Computed values

| Formula | System | Functional | Remark | Relative energy (bulk P42/mnm rutile plus free HF at 0 K taken as zero) [meV per cation] | Energy of the bulk counterpart above bulk rutile (P42/mnm) [meV per cation] |
|---|---|---|---|---|---|
| free-standing (100)-oriented anatase TiO$_2$ film (I41/amd, 8 cation layers thick) | 2×1 supercell, 4 HF adsorbed on each surface per 72 Å² cell | PBEsol on r2SCAN+rVV10 geometries | not checked against measurements; these methods wrongly put other TiO2 phases below rutile | -188.1 | -63.4 |